1. CsKS (No. 131): GAM bulk modulus B 15 GPa
2. LuNbAl4 (No. 216): HSE06 bulk modulus B 116 GPa
3. LaBiGa2O6 (R3): GGA-PBEsol bulk modulus B 153 GPa
4. FrCsPb2F6 (No. 225): PET-MAD-S 1.6+D3(BJ) (machine-learned potential) bulk modulus B 46 GPa
5. MgLu2IrO6 (No. 148): SevenNet-l3i5 (machine-learned potential) bulk modulus B 113 GPa
6. CaScZn4 (No. 216): GGA-PBEsol bulk modulus B 72 GPa
7. Ta2CO (No. 164): GGA-PBEsol bulk modulus B 285 GPa
8. TiWS3Se (No. 156): GFN1-xTB (tight binding) (remark: doubtful: it relaxed to a cell whose proportions differ from the given one's by over 8%) bulk modulus B 59 GPa
9. ScNi2P2 (No. 164): GGA-PBEsol bulk modulus B 144 GPa
10. ZrCo2As2 (I4/mmm): MACE-MPA-0 (machine-learned potential) bulk modulus B 138 GPa
11. Cu4SnPbSe6 (No. 8): GGA-PBEsol bulk modulus B 63 GPa
12. W3Cr (Pm-3n): r²SCAN bulk modulus B 309 GPa
13. ordered Sn0.5Ge0.25Si0.25O2 (No. 12): r²SCAN bulk modulus B 243 GPa
14. SnSiS2Se2 (C2): PET-OMat-S (machine-learned potential) bulk modulus B 19 GPa
15. AsTeCl (No. 186): PET-MAD-S 1.6+D3(BJ) (machine-learned potential) bulk modulus B 29 GPa
16. In5AlP4Sb2 (P3m1): GGA-PBEsol bulk modulus B 58 GPa
17. BaSrCoPdN (No. 74): SevenNet-0 (machine-learned potential) bulk modulus B 58 GPa
18. FeInF6 (R-3): GGA-PBEsol (remark: not the ground state) bulk modulus B 18 GPa
19. Zr2TiNbN4 (No. 156): PET-OMat-S (machine-learned potential) bulk modulus B 250 GPa
20. La2ScZn (No. 99): HSE06 (remark: doubtful: it relaxed to a cell whose proportions differ from the given one's by over 8%) bulk modulus B 37 GPa
21. Ba2Ca4HfO8 (No. 139): MACE-MPA-0 (machine-learned potential) bulk modulus B 87 GPa
22. Sr2FeO2Cl2 (No. 139): GGA-PBEsol bulk modulus B 64 GPa
23. spinel MgAl2Se4: GGA-PBEsol bulk modulus B 67 GPa
24. GaAlSSe2 (No. 9): PBE0-1/3 bulk modulus B 33 GPa